Simulation summary

[PBEsol] Cu (Fm-3m), solute Ge on the (100) surface, unreconstructed, with the step along [011], on the vicinal (9 -1 1) surface with terraces 11.4 Å wide, one Ge per 7.6 Å of step, with Ge attached to the step as an adatom (remark: converged only to about 0.04 eV): ΔΦ relative to the clean surface = 0.03 eV
[HSE06 on r²SCAN geometries] amorphous indium zinc oxide with an atomic In:Zn ratio of 1:1, Zn atom (neighbours O at 1.87 and 1.91 Å; H at 1.66 Å; nearest metal Zn at 2.78 Å; 1.66 Å from the defect) at an O vacancy holding one H (charge 0; as H on metal; the missing O was bonded to 1 In and 2 Zn; nearest metals Zn at 1.8 Å, Zn at 1.9 Å, In at 2.7 Å, Zn at 3.2 Å and Zn at 3.7 Å) (remark: not checked against measurements; a learned potential made the glass; the isotropic part lacks core polarization; this form is never the stable one in HSE06): isotropic ⁶⁷Zn hyperfine coupling constant = 0.5 MHz, smallest-magnitude principal value of the ⁶⁷Zn hyperfine tensor = -2.3 MHz, intermediate-magnitude principal value of the ⁶⁷Zn hyperfine tensor = -4.1 MHz, largest-magnitude principal value of the ⁶⁷Zn hyperfine tensor = 7.9 MHz
[r2SCAN] m-HfO₂(-111) (bare, then O exchanged for 2 Cl, 3.1/nm²), recoil ejection of HfCl from the surface, kick along the outward surface normal applied to HfCl as a unit, bridging ligands included, 4 Hf-O, 1 Hf-Cl and 1 Cl-Hf surface bonds, Hf 2.33 Å beneath the topmost atom, 1.31 nm² supercell, T = 0 K: mean length of its Hf–O bonds with the surface prior to the kick = 2.03 angstrom, hafnium–chlorine bond length to the surface before the kick = 2.75 angstrom, chlorine–hafnium bond length to the surface before the kick = 2.62 angstrom, d(Hf-Cl) within the group, prior to the kick = 2.52 angstrom, net Bader charge on the group before the kick = 1.89 e, pre-kick Bader charge of the kicked Hf = 2.54 e
[r2SCAN] GaN (gallium(III) nitride), Li(Ga)-Mg(Ga) associate, spin-polarized, total moment 2 μB at charge state -1 and 1 μB at charge state -2 (remark: the pair isn't bound at some charges): offset ΔQ of the potential energy curve minima for charge states -1 and -2 = 0.75 amu^½ Å, max. atomic displacement, -1/-2 = 0.07 angstrom
[HSE06] interstitial O near the interface of amorphous Al2O3 on amorphous In3GaZn2O8, 5.0 Å into the amorphous Al2O3 from interface 2, bonded to 2 Al + 1 O at charge 0, bonded to 3 Al at charge -2 (remark: one site in one model; a metastable level; its depth differs with its charge; this method missed its lab check; includes rebonding): optical (vertical) transition level ε_opt(-1→-2) with respect to the valence band maximum of amorphous In₃GaZn₂O₈ = 2.90 eV, lattice relaxation energy following the vertical -1 → -2 transition = 1.97 eV, total mass-weighted displacement, -1/-2 = 9.3 amu^½ Å
[r²SCAN with HSE06 band edges] cubic Zn₇MgSe₈ (#216), point defect Rh(Zn), ordered compound, not a random alloy, Wyckoff site 4b, 4 × Se at d_avg = 2.47 Å (remark: less sure for a partly filled d or f shell; a charge may not be stable; the host's gap may be too narrow): ε(+/2+) − E_v = 0.15 eV, E_c − ε(+/2+) = 2.35 eV
[r2SCAN] amorphous SiO2 with 4.1 Si-CH3 per nm², one impact of a neutral 35 eV Ar atom, incident along the normal, on a line that passes 0.98 Å from H 1.2 Å above the top and 1.54 Å from H 1.4 Å above the top, slab at 0 K, at the moment of the greatest force on the projectile (remark: not checked against measurements; one trajectory, not a mean; a learned potential made the glass): potential energy U, with U = 0 for the slab at rest and the projectile infinitely far away = 10.95 eV
[ωB97M-V//ωB97X-D3(BJ)] gas-phase dissociative ionization e⁻ + Te(tBu)Cl → TeCl + tBu⁺ + 2 e⁻ (remark: not checked against measurements): thermochemical threshold at 0 K = 8.66 eV
[r2SCAN] amorphous gallium zinc oxide with an atomic Ga:Zn ratio of 5:1, Zn atom (bonded to 4 O; 3.51 Å from the defect) at interstitial H (charge -1; as H on metal; nearest metals Ga at 1.6 Å, Ga at 2.3 Å, Ga at 2.6 Å, Ga at 3.0 Å and Ga at 3.2 Å) (remark: not checked against measurements; a learned potential made the glass; usually not the lowest form at this charge; without the cell's charged background, about 0.2 eV higher per unit of positive charge; with the core hole its sign may differ): Zn 1s XPS binding energy shift (initial-state approximation) referenced to the mean of all Zn sites in the defect-free film = -0.02 eV, initial-state zinc 1s core-electron binding energy minus that of the same atom without the defect = -0.24 eV
[HSE06 (relaxed in HSE06)] interstitial O in amorphous In-Ga-Zn oxide (In:Ga:Zn = 1:1:2), at a site where it rests at charge 0 as a peroxide ion, with O bonded to Ga at 1.93 Å, Zn at 2.04 Å, and O bonded to Ga at 1.89 Å, Zn at 1.97 Å, Fermi level at the conduction band minimum, against ½O2 (remark: a learned potential made the glass; not checked against measurements, and a related check on crystals missed; one site in one model; includes a lasting rearrangement of the glass): formation energy in charge state 0 = 1.02 eV
[BEEF-vdW + harmonic transition-state theory on rescaled rev-vdW-DF2 geometries and vibrations] in-diffusion of F at N-terminated ε-TaN(10-11), F_ads → F_sub for the weakest-bound of 4 adatoms per cell (4.8 atoms nm⁻²), minimum-energy sites, subsurface site taken within the first 2.15 Å, coadsorbates staying on the surface (remark: not checked against measurements; the saddle leads to a state with a displaced host atom): log₁₀(k/s⁻¹) at 200 °C = -32.7, log₁₀(k/s⁻¹) at 300 °C = -24.7, log₁₀(k/s⁻¹) at 400 °C = -19.1
[ωB97M-V/SMD//B3LYP-D4] first transition state in the aqueous oxidation of the Si-Si bond of Si(OH)2-Si on an edge of a ten-atom cage cut from silicon and capped with H, as on a (100) face (a cluster model of silicon) by H2O2 with HF, 3 further explicit waters, etchant at 1 mol/L, its parts already together, multistep oxidation; at this point: Si-O forms and H transfer: Si(central)–Si(leaving) Wiberg index = 0.89, IAO net charge q(Si) of the central atom = 1.08 e, leaving-silicon IAO charge = -0.03 e, forming-bond Si–O Wiberg index = 0.35
[r2SCAN] amorphous indium zinc oxide with an atomic In:Zn ratio of 1:3, Zn atom (bonded to 4 O; 3.85 Å from the defect) at an O vacancy (charge +2; the missing O was bonded to 3 In and 1 Zn; nearest metals In at 2.0 Å, Zn at 2.3 Å, In at 2.4 Å, In at 2.7 Å and In at 3.5 Å) (remark: such values missed their lab check; a learned potential made the glass; includes a lasting rearrangement of the glass): ⁶⁷Zn quadrupole coupling constant (C_Q) = 25.6 MHz, electric-field-gradient (EFG) asymmetry η = 0.21
[r²SCAN+rVV10 on rescaled PBEsol geometries] cubic Rh (metallic rhodium) (#225), ledge along [1-12] on the (110)-oriented surface, no reconstruction, monolayer-high, from the (11 9 -1) vicinal surface with 10.9 Å wide terraces (remark: run without spin, though a magnetic state lies lower; rough, as it depends on the slab's thickness; such dipoles came out smaller than the few measured ones): step dipole per period along the edge (positive values lower the work function) = -0.023 D
[r²SCAN+rVV10] W_Hf substitutional defect near the interface of amorphous HfO₂ on 1L WSe₂, 1.8 Å into the amorphous HfO2 from interface 1, at a site bonded to 5 O, Fermi level at the VBM of monolayer WSe2, against bcc W and hcp Hf (remark: one site in one model; not checked against measurements): defect formation energy in charge state 0 = 5.88 eV
[PBEsol on HSE06 geometries] β-silicon nitride, point defect Pd(Si), charge 0, spin 1, about C1 symmetry, nucleus: N with 2 Si at 1.69 Å and 1 Pd at 1.95 Å, 1.95 Å from the atom with the most spin (remark: the ground state is unsure; the sign means little, as η is near 1): ¹⁴N quadrupole coupling constant e²qQ/h = -1.80 MHz